{"compound": "In1 Nb1 Si2", "space_group": "R3m, No. 160", "method": "PET-MAD-S 1.6 (machine-learned potential)", "E_f [eV per atom]": 0.16}